DFT results

## orthorhombic tin(II) bromide iodide in Pnma
r2SCAN+rVV10 results
strongest Raman mode frequency: 117 1/cm
dS/dΩ of the strongest Raman line with ω > 50 cm⁻¹: 2188.2 10⁻⁹ per cm and steradian
combined scattering efficiency of all Raman peaks above 50 cm⁻¹ (longitudinal optical phonons omitted): 8950.9 10⁻⁹ per cm and steradian
area of the strongest Raman peak normalized to the total area above 50 cm⁻¹ (LO phonons omitted): 24 %
highest zone-centre vibrational wavenumber excluding the longitudinal-optical (LO) shift: 165 1/cm